Calculated properties

NaHg4 (I4/m) was studied in r²SCAN, where its bulk modulus K equals 25 GPa.

orthorhombic Au2Ca (Imma, No. 74) was studied in PBEsol, where its bulk modulus K equals 80 GPa.